Compound  Symmetry  Theory  Volume per atom [Å³ per atom]
GeSi3C3Sn  Cm  vdW-DF3-opt1  14
trigonal Ba2MgH6  P-3m1, trigonal  PET-OMAD-S (machine-learned potential)  14